orthorhombic V$_4$TaZr [Pmma] was studied in PET-OMAD-S (machine-learned potential), where its volume equals 15.2 Å³ per atom.
Within DFT (PBEsol), trigonal WTi$_2$Si$_3$C$_6$ [P3m1] is found to have a volume of 11.6 Å³ per atom.